Computed values

V2WMoSi8 (Cmm2) / PET-OMAD-S (machine-learned potential) / GH: 149.6 GPa / aggregate Young's modulus Y (VRH): 356.3 GPa / Poisson's ratio (Hill): 0.191 / longitudinal sound velocity vl (polycrystalline): 7.772 km/s / polycrystalline transverse sound velocity: 4.804 km/s / ΘD (elastic): 671.8 K
DyNi8As5 (Pmmn) / GGA-PBE / average volume per atom: 14.2 Å3/atom
GeSi11 (R3) / optB88-vdW (remark: doubtful: it includes the strain energy of another functional's geometry) / ΔEf: 0.03 eV atom⁻¹
La4Y2O9 (C2/m), +3% biaxial strain in the (001) plane, other dimensions held / MACE-MPA-0 (machine-learned potential) / energy difference ΔE with respect to the unstrained lattice: 18.67 meV atom⁻¹ / average of the two in-plane principal stresses (tension taken as positive): 5.797 GPa